Crystal  Space group  Theory  Result
ReP$_3$  Pnma  HSE  theoretical least direct gap 0.55 eV
post-titanite CaGe$_2$O$_5$  -  HSE  net magnetic moment 0.0 μB/atom
In$_2$Sc$_3$Te$_6$  C2/m  r²SCAN+rVV10  shear modulus 23 GPa; Young's modulus 58 GPa
AuCoO$_2$  P6$_3$/mmc  r²SCAN  shear modulus 75 GPa; Young's modulus 200 GPa
ZnCo$_4$Ti$_3$  R$\bar{3}$m  r²SCAN  formation energy -0.4 eV/atom
TlLiSe  P4/nmm  r²SCAN+rVV10  density 6.81 g/cm³; cohesive energy 3.12 eV/atom
WZn$_2$O$_4$  C2/c  r²SCAN  density 6.72 g/cm³; energy above competing phases 92 meV/atom; cohesive energy 4.94 eV/atom
Cu$_3$PSe$_3$S  Cm  HSE  net magnetic moment 0.0 μB/atom
HfTe  P4/nmm  r²SCAN+rVV10, from the Fermi surface  mean plasma frequency 2.61 eV
Sr2IrZnGe6  P4mm  r²SCAN  shear modulus 32 GPa; Young's modulus 83 GPa
Ta$_7$AlN$_8$  Fm$\bar{3}$m  Meep, on r²SCAN  wire-grid extinction ratio at 365 nm 16.7 dB; wire-grid transmittance at 365 nm 63 %
Ga$_2$MgS$_4$  R$\bar{3}$m  ensemble Monte Carlo (on r²SCAN's valleys corrected by HSE06)  mean velocity of electrons over their first 50 nm at 100 kV/cm 1.81 10⁷ cm/s; drift velocity of electrons at 100 kV/cm 1.70 10⁷ cm/s